Calculated properties

When Hf2Pd3Pt [P4mm] is calculated with r2SCAN meta-GGA, the mean imaginary part of the interband dielectric function from 800 to 2500 nm is 22.